Simulation summary

NiFeSb₂ (space group P3̄m1) was studied in r2SCAN meta-GGA, where its spin polarisation of the current, negative for the minority spin equals 0.0 %, its lowest plasma frequency of any direction equals 4.14 eV, its highest plasma frequency of any direction equals 4.79 eV, its resistivity times mean free path equals 12.0 10⁻¹⁶ Ω m², its resistivity times mean free path, along the best axis equals 11.1 10⁻¹⁶ Ω m² and its resistivity times mean free path, along the worst axis equals 14.2 10⁻¹⁶ Ω m². Ga₃Cu₄Nb₆ (space group C2/m) was studied in r2SCAN meta-GGA, where its spin polarisation of the current, negative for the minority spin equals 0.0 %, its lowest plasma frequency of any direction equals 2.50 eV, its highest plasma frequency of any direction equals 2.94 eV, its resistivity times mean free path equals 20.0 10⁻¹⁶ Ω m², its resistivity times mean free path, along the best axis equals 17.1 10⁻¹⁶ Ω m² and its resistivity times mean free path, along the worst axis equals 23.0 10⁻¹⁶ Ω m². Cd₄Zr₃Sc (space group Im3̄m) was studied in r2SCAN meta-GGA, where its spin polarisation of the current, negative for the minority spin equals -39 %, its lowest plasma frequency of any direction equals 2.76 eV, its highest plasma frequency of any direction equals 2.76 eV, its resistivity times mean free path equals 25.1 10⁻¹⁶ Ω m², its resistivity times mean free path, along the best axis equals 25.1 10⁻¹⁶ Ω m² and its resistivity times mean free path, along the worst axis equals 25.1 10⁻¹⁶ Ω m². Within r2SCAN meta-GGA, ordered Cs₀.₅Na₀.₅Co₂As₂ (space group P4/mmm) is found to have a spin polarisation of the current, negative for the minority spin of 0.0 %, a lowest plasma frequency of any direction of 1.25 eV, a highest plasma frequency of any direction of 3.68 eV, a resistivity times mean free path of 23.9 10⁻¹⁶ Ω m², a resistivity times mean free path, along the best axis of 16.8 10⁻¹⁶ Ω m² and a resistivity times mean free path, along the worst axis of 152.3 10⁻¹⁶ Ω m².